{"formula": "NaAgGeS3", "sg": "P2_1", "xc": "DFT (PBE)", "volume [Å³/atom]": 24}